## LaLuO3 [P2_1/m], (010) surface, d_slab = 7.5 Å
DFT-PBEsol results
remark: doubtful: the cells may differ in a second way, such as a distortion that only some of them made, so their differences needn't come from the stated change
ionization energy: 4.25 eV

## Sn3ZnO4 [Amm2], 2D sheet, 1L
PBE+D3 results
remark: doubtful
ionization energy: 5.13 eV

## tolbachite (CuCl2), 2D sheet, 3-layer stack
r2SCAN+D3(BJ) results
ionization energy: 7.09 eV

## InScS3 [P6_3/mmc], (10-10) surface, d_slab = 3.6 Å
rev-vdW-DF2 results
ionization energy: 6.39 eV